We ran r2SCAN+rVV10 on Hg7Sn (P-6m2) and found that its net magnetization is 0.00 μB/atom. We ran r2SCAN+U on FeCuO3 (C2/m, No. 12) and found that its net magnetization is 0.00 μB/atom.